## Cd4ZnS5 (space group R3m), (11-20) surface, 8.1 Å film
LDA results
theoretical band gap: 1.85 eV